Computed values

r2SCAN meta-GGA predicts that Ca3IrSi3 (Imm2) has an incompressibility of 64 GPa.